Computed values

Calculations on orthorhombic Ca1 La2 Te4 (No. 63) with r2SCAN+rVV10 yield a volume per atom of 36.9 A^3/atom.
With r2SCAN, we obtain for cubic Cd1 F8 Na6 (No. 225) a volume per atom of 13.4 A^3/atom.
Calculations on cubic Co7 Ge6 Zr4 (No. 229) with r2SCAN yield a volume per atom of 14.2 A^3/atom.
Calculations on monoclinic Ba1 Ga1 O8 P2 (No. 12) with r2SCAN yield a volume per atom of 13.5 A^3/atom.